First-principles data

Hf3ZrN4 (R-3m), +3% biaxial strain parallel to (10-10) / DFT (PBE) / average DOS within approximately ±0.2 eV of the Fermi level: 0.305 states/eV per atom / half-trace of the in-plane stress tensor (compression negative): 13.54 GPa
Mo2S3Te (P3m1), -1.5% biaxial strain parallel to (0001) / GLLB-SC / average electron effective mass: 0.63 m0
Y3Sc2In3N8 (Pm), +3% uniaxial strain along [010], other dimensions held / TPSS / theoretical minimum direct band gap: 1.219 eV
TlBiSe2 (R-3m) / TASK / mh* (harmonic average over directions): 0.213 m0
HfCoSiGe (Pm) / r2SCAN meta-GGA / average DOS within approximately ±0.2 eV of the Fermi level: 0.456 states/eV per atom
ScPb2TaO6 (Pmm2), +1% strain applied along the [001] axis / r2SCAN meta-GGA (remark: doubtful) / mh* (harmonic average over directions): 0.638 m0
GeBiGaSe4 (I-4m2), at a pressure of 4 GPa / DFT (PBEsol) / electronic DOS g(EF): 0.322 states/eV per atom
Cd3SeTe2 (Imm2), +1.5% biaxial strain parallel to (010) / r2SCAN meta-GGA / first-shell Se bond distance (max.): 2.720 angstrom / out-of-plane strain ε⊥ for the (010) orientation: -1.357 %
GaBNP (P3m1), at a pressure of 15 GPa / WC / lowest optical-branch frequency at the BZ center (negative for an imaginary mode): 144.4 cm-1
Ni4CuSn5 (P4/m) / r2SCAN meta-GGA / theoretical density: 8.952 g/cm3 / mean distance to the closest neighbouring atom: 2.695 angstrom / a: 7.227 angstrom / lattice parameter c: 3.167 angstrom / mean first-shell distance ⟨R⟩ for the Sn site: 2.946 angstrom
PdNi (R-3m), +1.5% (0001) biaxial strain, out-of-plane dimension fixed / DFT (PBEsol) / mean distance to the closest neighbouring atom: 2.601 angstrom / smallest first-neighbour distance of palladium: 2.601 angstrom / first-shell Pd bond distance (max.): 2.691 angstrom
Sn2Ge5Si5 (P1) / r2SCAN meta-GGA (remark: doubtful: the gap is so narrow that the bands may be inverted) / mh* (harmonic average over directions): 0.113 m0